Computed values

[MACE-MPA-0 (machine-learned potential)] Al₅N₂P₂As in I4̄m2, #119 (remark: doubtful: it relaxed to a cell whose proportions differ from the given one's by over 8%): E_form = -0.70 eV per atom
[LDA] Al₃Sb₂Bi in I4̄m2, #119: E_form = -0.08 eV per atom
[LDA] VZrCN in P4/mmm, #123 (remark: doubtful: it includes the strain energy of another functional's geometry): E_form = -1.01 eV per atom
[MACE-MPA-0 (machine-learned potential)] Au2PdSn3 in P-3m1: E_form = -0.30 eV per atom